First-principles data

We ran PBE0-D3(BJ)//ωB97X-D3(BJ) on the gas-phase dissociation YCl2(OtBu) → YCl2 + OtBu (remark: not checked against measurements) and found that its BDE at 0 K is 4.98 eV.